Simulation summary

1. GaMnPo₂ (P2₁/m): r2SCAN largest atomic magnetic moment 4.14 μB, magnetisation μ0M 0.00 T, magnitude of the spin polarization at the Fermi level 0.00 %, E(lowest non-FM order) − E(FM) -405 meV per magnetic atom
2. Cr2Ge (C2/m): r2SCAN largest atomic magnetic moment 3.25 μB, magnetisation μ0M 0.02 T, magnitude of the spin polarization at the Fermi level 45 %
3. WMnSiS₆ (Pm): r2SCAN+rVV10 (remark: the magnetic order is undecided) largest atomic magnetic moment 2.88 μB, magnetisation μ0M 0.00 T, E(lowest non-FM order) − E(FM) -8 meV per magnetic atom
4. Ni2MoO5 (Ama2): r2SCAN+U largest atomic magnetic moment 1.67 μB, magnetisation μ0M 0.00 T, E(lowest non-FM order) − E(FM) -5 meV per magnetic atom
5. Cr₃RbCs₃GeBr₆Cl₆ (R3̄m): r2SCAN+rVV10 largest atomic magnetic moment 3.55 μB, magnetisation μ0M 0.25 T, E(lowest non-FM order) − E(FM) 53 meV per magnetic atom
6. InFeZnO₄ (R3m): r2SCAN+U largest atomic magnetic moment 3.82 μB, magnetisation μ0M 0.00 T, E(lowest non-FM order) − E(FM) -196 meV per magnetic atom
7. GdIrO3 (P21/c): r2SCAN largest atomic magnetic moment 6.86 μB, magnetisation μ0M 0.00 T, E(lowest non-FM order) − E(FM) -3.9 meV per magnetic atom
8. La12CoNiSb10Te2 (Pmm2): r2SCAN largest atomic magnetic moment 1.77 μB, magnetisation μ0M 0.02 T, magnitude of the spin polarization at the Fermi level 17 %, E(lowest non-FM order) − E(FM) 6 meV per magnetic atom
9. CuZnCoFeS4 (I-4): r2SCAN+rVV10 largest atomic magnetic moment 3.47 μB, magnetisation μ0M 0.16 T, E(lowest non-FM order) − E(FM) -251 meV per magnetic atom
10. Pd₂FeMn (Cmmm): r2SCAN largest atomic magnetic moment 4.08 μB, magnetisation μ0M 0.00 T, magnitude of the spin polarization at the Fermi level 0.00 %, E(lowest non-FM order) − E(FM) -23 meV per magnetic atom
11. Mn₇Se₈ (C2/m): r2SCAN (remark: the magnetic order is undecided) largest atomic magnetic moment 4.27 μB, magnetisation μ0M 0.13 T, magnitude of the spin polarization at the Fermi level 32 %, E(lowest non-FM order) − E(FM) -70 meV per magnetic atom
12. WO₂ (Pnma): r2SCAN+U largest atomic magnetic moment 0.98 μB, magnetisation μ0M 0.59 T, E(lowest non-FM order) − E(FM) 14.9 meV per magnetic atom
13. Co₆Ta₆Si (Cm): r2SCAN (remark: the magnetic order is undecided) largest atomic magnetic moment 1.43 μB, magnetisation μ0M 0.18 T, magnitude of the spin polarization at the Fermi level 11 %, E(lowest non-FM order) − E(FM) 2 meV per magnetic atom
14. Fe₃Ge₂Te₆ (P3̄1c): r2SCAN largest atomic magnetic moment 3.38 μB, magnetisation μ0M 0.16 T, magnitude of the spin polarization at the Fermi level 7 %, E(lowest non-FM order) − E(FM) -111.5 meV per magnetic atom
15. TiPd₂TlO₅ (Pmmm): r2SCAN (remark: the magnetic order is undecided) largest atomic magnetic moment 0.13 μB, magnetisation μ0M 0.00 T, magnitude of the spin polarization at the Fermi level 16 %, E(lowest non-FM order) − E(FM) 2.2 meV per magnetic atom
16. RuCrO₄ (Cmmm): r2SCANh largest atomic magnetic moment 2.17 μB, magnetisation μ0M 0.00 T, E(lowest non-FM order) − E(FM) -170 meV per magnetic atom
17. Sc4B3Bi (C2/m): r2SCAN (remark: the magnetic order is undecided) largest atomic magnetic moment 0.70 μB, magnetisation μ0M 0.00 T, magnitude of the spin polarization at the Fermi level 0.00 %
18. Ta₂Os₂Mg₃Rb₇O₁₂F₉ (P4/nmm): r2SCAN largest atomic magnetic moment 1.15 μB, magnetisation μ0M 0.00 T, E(lowest non-FM order) − E(FM) -151 meV per magnetic atom
19. Nb₆CrO₇ (R3̄): r2SCAN largest atomic magnetic moment 2.10 μB, magnetisation μ0M 0.00 T, magnitude of the spin polarization at the Fermi level 0.00 %, E(lowest non-FM order) − E(FM) -15 meV per magnetic atom
20. MoNi₂BiO₄NF₂ (Cm): r2SCAN+rVV10 largest atomic magnetic moment 1.59 μB, magnetisation μ0M 0.00 T, E(lowest non-FM order) − E(FM) -109 meV per magnetic atom
21. BiAu₇Cr (Cm): r2SCAN largest atomic magnetic moment 3.77 μB, magnetisation μ0M 0.00 T, magnitude of the spin polarization at the Fermi level 0.00 %, E(lowest non-FM order) − E(FM) -54 meV per magnetic atom
22. Mn2InTiTe5 (Pm): r2SCAN+rVV10 largest atomic magnetic moment 4.37 μB, magnetisation μ0M 0.00 T, magnitude of the spin polarization at the Fermi level 0.00 %, E(lowest non-FM order) − E(FM) -19 meV per magnetic atom
23. GdScO3 (Pnma): r2SCAN largest atomic magnetic moment 6.85 μB, magnetisation μ0M 0.00 T, E(lowest non-FM order) − E(FM) -1.6 meV per magnetic atom
24. Fe₅Ag₂NaS₉ (P2₁): r2SCAN largest atomic magnetic moment 3.40 μB, magnetisation μ0M 0.00 T